* NiAgAl2 in R3m, -3% biaxial strain in the (0001) plane: MACE-MPA-0 (machine-learned potential) total energy per atom referenced to zero strain 16.39 meV per atom, average in-plane normal stress (+ tensile, − compressive) -6.367 GPa
* Bi2 Se2 Te1, sheet, +1% equibiaxial in-plane strain: MACE-MPA-0+D3(BJ) (machine-learned potential) total energy per atom referenced to zero strain 1.396 meV per atom, average in-plane stress σ$_{2D}$ (+ tensile, − compressive) 0.712 N/m
* perovskite TiFeO$_3$ in Pnma, (100) plane strained biaxially by +2%, remaining dimensions unchanged: SevenNet-l3i5 (machine-learned potential) (remark: not the ground state) total energy per atom referenced to zero strain 9.244 meV per atom, average in-plane normal stress (+ tensile, − compressive) 7.024 GPa
* Mg1 O4 Zn3 in P3m1, uniaxial strain ∥ [1$\bar{1}$00]: -1.6%: rigid-ion Morse (force field) total energy per atom referenced to zero strain 0.915 meV per atom, stress along the uniaxial loading direction (positive for tension) -1.539 GPa
* Hf2 S1 Se3 in P3m1, (0001) plane strained biaxially by -1.5%, remaining dimensions unchanged: MACE-MPA-0+D3(BJ) (machine-learned potential) total energy per atom referenced to zero strain 4.794 meV per atom, average in-plane normal stress (+ tensile, − compressive) -2.278 GPa
* WC-type niobium(III) nitride in P$\bar{6}$m2, (0001) plane strained biaxially by +3%, remaining dimensions unchanged: MACE-MPA-0 (machine-learned potential) total energy per atom referenced to zero strain 52.32 meV per atom, average in-plane normal stress (+ tensile, − compressive) 23.59 GPa
* MnP-type NiSi in Pnma, +1% biaxial strain in the (001) plane: PET-MAD-S 1.6 (machine-learned potential) total energy per atom referenced to zero strain 1.704 meV per atom, average in-plane normal stress (+ tensile, − compressive) 2.297 GPa
* kesterite copper zinc tin sulphide, +1.6% (001) biaxial strain: PET-OMat-S (machine-learned potential) total energy per atom referenced to zero strain 2.421 meV per atom, average in-plane normal stress (+ tensile, − compressive) 1.172 GPa
* Be4 Hf1 Si4 Ti3 in P2/m, applied [010]–[001] shear of +3%: SevenNet-0 (machine-learned potential) total energy per atom referenced to zero strain 3.920 meV per atom, τ$_{shear}$ 3.124 GPa
* C1 Ge4 Si3 Sn2 in Imm2, +1% (001) biaxial strain: GFN1-xTB (tight binding) total energy per atom referenced to zero strain 1.386 meV per atom, average in-plane normal stress (+ tensile, − compressive) 1.030 GPa
* B1 Fe2 Sb1 in P2$_1$, +0.75% (001) biaxial strain: MACE-MPA-0 (machine-learned potential) total energy per atom referenced to zero strain 0.751 meV per atom, average in-plane normal stress (+ tensile, − compressive) 1.145 GPa
* Cd1 O2 Zn1 in P3m1, (0001) plane strained biaxially by +2.25%, remaining dimensions unchanged: DFT (LDA) total energy per atom referenced to zero strain 10.01 meV per atom, average in-plane normal stress (+ tensile, − compressive) 5.358 GPa